Compound	Space group	Case	Method	Remark	Energy change of the overall reaction per etched atom [eV]
periodic bulk crystal of SnF<sub>4</sub>	I4/mmm	etch reaction SnF4(s) + 3 Htfac(g) → SnF(tfac)3(g) + 3 HF(g) (tfac = trifluoroacetylacetonate)	RPBE//r²SCAN+rVV10	only r2SCAN+rVV10 has a lab check's verdict	1.20
periodic bulk crystal of La<sub>2</sub>O<sub>3</sub>	P-3m1	etch reaction 1/2 La2O3(s) + 3 HCl(g) + pyridine(g) → LaCl3(py)(g) + 1.5 H2O(g) (py = pyridine)	RPBE//r²SCAN+rVV10	only r2SCAN+rVV10 has a lab check's verdict	-1.62